Pb-doped 4H-SiC (P6₃mc, 3.0×10²¹ cm⁻³, 6.25% of C sites substituted), periodic array of neutral dopants, site beside 4 Si (hexagonal), at the undoped r2SCAN lattice, site symmetry 3m, no spin-orbit coupling by DFT-r2SCAN (remark: not checked against measurements; the structure may be peculiar to so small a cell; another form is close in energy, and other methods may prefer it; the doped cell is a semimetal) → calculated mean energy of the third-lowest impurity band in the gap (above the valence band edge) 2.74 eV, calculated bottom of the third-lowest impurity band in the gap (above the valence band edge) 2.37 eV, calculated top of the third-lowest impurity band in the gap (above the valence band edge) 3.29 eV, filling of the third-lowest impurity band in the gap 19 %, share on Pb of the third-lowest impurity band in the gap 32 %, share on Pb's neighbors of the third-lowest impurity band in the gap 23 %